Computed values

According to r²SCAN, Ca2PmTaO6 [Pc] has a nearest neighbours (Ta–O) of 1.98 Å, a nearest neighbours (Ca–O) of 2.25 Å and a nearest neighbours (Pm–O) of 2.31 Å.
At the r²SCAN level, Ba2LaNbO6 [I4/m] shows a nearest neighbours (Nb–O) of 2.00 Å, a nearest neighbours (La–O) of 2.38 Å and a nearest neighbours (Ba–O) of 2.78 Å.
According to r2SCAN+rVV10, K4PdAs2S8 [P-1] has a nearest neighbours (As–S) of 2.14 Å, a nearest neighbours (Pd–S) of 2.35 Å and a nearest neighbours (K–S) of 3.09 Å.
At the r²SCAN level, Y6Fe2Ge [Immm] shows a nearest neighbours (Fe–Fe) of 2.16 Å, a nearest neighbours (Y–Fe) of 2.83 Å and a nearest neighbours (Y–Ge) of 3.06 Å.
According to r2SCAN+rVV10, C7H5N3O2 [P-1] has a nearest neighbours (H–O) of 1.02 Å, a nearest neighbours (C–H) of 1.08 Å, a nearest neighbours (N–N) of 1.13 Å, a nearest neighbours (C–O) of 1.24 Å and a nearest neighbours (C–C) of 1.39 Å.
At the r2SCAN+rVV10 level, CePuH2I4 [P-6m2] shows a nearest neighbours (Ce–H) of 2.38 Å, a nearest neighbours (Pu–H) of 2.38 Å, a nearest neighbours (Pu–I) of 3.19 Å and a nearest neighbours (Ce–I) of 3.23 Å.
According to r2SCAN+rVV10, TlPb2Cl6 [P42/mnm] has a nearest neighbours (Tl–Cl) of 2.81 Å and a nearest neighbours (Pb–Cl) of 2.84 Å.
According to r²SCAN, Co2TaAl [P4/mmm] has a nearest neighbours (Co–Al) of 2.56 Å and a nearest neighbours (Co–Ta) of 2.59 Å.
According to r²SCAN, RhPt8Al2 [C2/m] has a nearest neighbours (Pt–Al) of 2.59 Å and a nearest neighbours (Rh–Pt) of 2.67 Å.
According to r²SCAN, BaZnAsO [P-3m1] has a nearest neighbours (Zn–O) of 2.12 Å, a nearest neighbours (As–As) of 2.44 Å and a nearest neighbours (Ba–O) of 2.56 Å.
At the r2SCAN+rVV10 level, K2PmSmS4 [P2/m] shows a nearest neighbours (Sm–S) of 2.82 Å, a nearest neighbours (Pm–S) of 2.83 Å and a nearest neighbours (K–S) of 3.18 Å.
At the r²SCAN level, W2Rh5Ir [Amm2] shows a nearest neighbours (Rh–Rh) of 2.68 Å, a nearest neighbours (W–Rh) of 2.68 Å and a nearest neighbours (W–Ir) of 2.69 Å.
At the r²SCAN level, Ca3Cu2Sn3 [C2/m] shows a nearest neighbours (Cu–Sn) of 2.62 Å, a nearest neighbours (Ca–Cu) of 2.81 Å and a nearest neighbours (Ca–Sn) of 3.26 Å.
According to r2SCAN+U, K3UGe2O8 [P-3m1] has a nearest neighbours (Ge–O) of 1.67 Å, a nearest neighbours (U–O) of 2.14 Å and a nearest neighbours (K–O) of 2.46 Å.
According to r²SCAN, Ni3PtGe2 [P4mm] has a nearest neighbours (Ni–Ge) of 2.33 Å and a nearest neighbours (Pt–Ge) of 2.39 Å.
At the r²SCAN level, Mg4HfIn7 [P-3m1] shows a nearest neighbours (Mg–In) of 3.06 Å and a nearest neighbours (Hf–In) of 3.11 Å.
According to r2SCAN+U, SrNi(SO4)2 [R-3] has a nearest neighbours (S–O) of 1.48 Å, a nearest neighbours (Ni–O) of 2.07 Å and a nearest neighbours (Sr–O) of 2.78 Å.
According to r²SCAN, La8In2Bi [C2/m] has a nearest neighbours (La–In) of 3.27 Å, a nearest neighbours (La–La) of 3.34 Å and a nearest neighbours (La–Bi) of 3.44 Å.
According to r²SCAN, MgPd15Cu4 [P4/mmm] has a nearest neighbours (Pd–Cu) of 2.71 Å, a nearest neighbours (Pd–Pd) of 2.71 Å and a nearest neighbours (Mg–Pd) of 2.73 Å.
At the r2SCAN+rVV10 level, Rb12O5F2 [C2/m] shows a nearest neighbours (Rb–O) of 2.60 Å and a nearest neighbours (Rb–F) of 2.74 Å.
At the r2SCAN+rVV10 level, CsPTeSe3 [C2/m] shows a nearest neighbours (P–Se) of 2.13 Å, a nearest neighbours (Te–Se) of 2.79 Å and a nearest neighbours (Cs–Se) of 3.69 Å.
According to r²SCAN, CoMnS3 [P-1] has a nearest neighbours (Co–S) of 2.23 Å and a nearest neighbours (Mn–S) of 2.26 Å.
According to r²SCAN, PaRh3H [Pm-3m] has a nearest neighbours (Rh–H) of 2.04 Å and a nearest neighbours (Pa–Rh) of 2.88 Å.
According to r²SCAN, Mo3PdN [Pm-3m] has a nearest neighbours (Mo–N) of 2.04 Å and a nearest neighbours (Mo–Pd) of 2.89 Å.